Calculated properties

DFT (LDA) gives Ti3Ir2NiGa3 (P-62m) (remark: doubtful: it includes the strain energy of another functional's geometry) a formation energy from the elements of -0.77 eV/atom.
DFT-PBEsol gives orthorhombic Ta6NiPt3 (Amm2) (biaxially strained by +1.5% in the (100) plane) an average DOS within approximately ±0.2 eV of the Fermi level of 0.780 states/eV per atom, an elastic strain energy of 8.830 meV atom⁻¹ and a ⟨σ_∥⟩ (tension positive) of 5.556 GPa.
DFT-r2SCAN predicts that rhombohedral K5CuSb2 (R-3m) has a calculated minimum direct band gap of 1.416 eV.
PET-OMat-S (machine-learned potential) predicts that tetragonal MgLaZn2Cd (I-4m2) (remark: without LO-TO splitting) has a highest optical phonon frequency at Γ of 220 cm⁻¹.
DFT-r2SCAN predicts that rhombohedral LaBiO3 (R-3) has a calculated minimum direct band gap of 3.328 eV.
DFT-r2SCAN gives tetragonal In2SbTe (P4/mmm) a lowest Γ-point phonon frequency excluding acoustic modes (imaginary reported as negative) of 30.43 cm⁻¹, a phonon-limited in-plane resistivity ρ_ab at room temperature of 22.65 μΩ·cm, a ρ_ph(300 K) along c of 19.51 μΩ·cm, an electron-phonon coupling constant λ of 0.615 and an electron mean free path λ (300 K) of 8.838 nm.
DFT-r2SCAN gives rhombohedral W4Nb3 (R-3m) an intrinsic resistivity at 300 K of 4.9 μΩ·cm.
vdW-DF-C09 predicts that Cu3Zn (I4/mmm) has a V/N of 11.7 A^3/atom.
PET-OMAD-S (machine-learned potential) predicts that LaSr4 (R-3m) has a K_0 of 16 GPa.
DFT-PBEsol predicts that tetragonal Au2Cu3 (I4/mmm) (at a pressure of 3 GPa) (remark: without LO-TO splitting) has a highest optical phonon frequency at Γ of 221 cm⁻¹.
DFT-HSE06 predicts that Rb3CrO3F3 (R3) has a calculated band gap E_g of 4.15 eV.
DFT-r2SCAN gives monoclinic PdAuZn (Cm) (biaxially strained by -2.25% in the (001) plane) (remark: without LO-TO splitting) a highest optical phonon frequency at Γ of 199 cm⁻¹.